Calculated properties

With r²SCAN, we obtain for Au substituting for Nb in Nb2C [P-3m1] (1 in 18) a D(E) averaged from about 0.4 eV below to about 0.4 eV above EF of 0.381 states/eV per atom.

With HSE, we obtain for RhCoZnGa [F-43m] a D(E) averaged from about 0.4 eV below to about 0.4 eV above EF of 0.297 states/eV per atom.

With HSE, we obtain for Hf₂Zr₇ [P6̄2m, No. 189] a D(E) averaged from about 0.4 eV below to about 0.4 eV above EF of 0.808 states/eV per atom.

With SCAN+rVV10, we obtain for manganese replacing aluminum (Mn_Al) in A15 V₃Al (1 of 8 replaced) a D(E) averaged from about 0.4 eV below to about 0.4 eV above EF of 1.268 states/eV per atom, a spin polarization ratio near the Fermi energy of -3.62 %, a total spin moment per cell of 5.267 μB and a largest on-site spin moment of 1.167 μB.